{"formula": "amorphous InGaZnO4 of low density (4.75 g/cm³)", "case": "O atom (neighbours Zn at 2.01 Å (which has 3 O), Ga at 2.03 Å (3 O), In at 2.16 Å (5 O), In at 2.40 Å (6 O); 2.63 Å from the defect) at an O vacancy holding one H (charge -1; as H on metal; the missing O was bonded to 2 Ga and 1 Zn; nearest metals Zn at 1.7 Å, Ga at 1.7 Å, Ga at 2.9 Å, Ga at 3.5 Å and In at 3.8 Å)", "xc": "HSE06 on r²SCAN geometries", "remark": "such values missed their lab check; a learned potential made the glass; metals trap two of the electrons, and in HSE06 such forms are almost never as stable as charge +1", "C_Q (e²qQ/h) of ¹⁷O [MHz]": 2.46, "electric-field-gradient (EFG) asymmetry η": 0.16}